MeOH adsorbed on amorphous Si3N4 with 4.3 F and 4.3 NH per nm², not dissociated, surface concentration 0.86E14 cm-2 by r2SCAN+rVV10 (remark: one small patch, and a learned potential made the glass; the surface is metastable, as it has a lower form) => shortest O-Si bond length between adsorbate and surface 2.01 angstrom, shortest H···N hydrogen-bond distance (adsorbate O-H donor) 1.84 angstrom, largest Δr(O–H) upon adsorption 0.033 angstrom, largest Δr(C–O) upon adsorption 0.023 angstrom, largest Δr(C–H) upon adsorption -0.008 angstrom
WO2Cl2 adsorbed on Si-terminated tetragonal WSi2(112) precovered with 12.9 O per nm², 1.24 nm² cell by rev-vdW-DF2 (remark: the surface itself rearranges; an adsorbed state may be short-lived; it may split as it lands; may include a further rebuilding of the surface) => minimum adsorbate–surface O–Si distance 1.79 angstrom, r(W–Cl) within the adsorbate 2.23 angstrom, longest intra-adsorbate W-O bond length 1.80 angstrom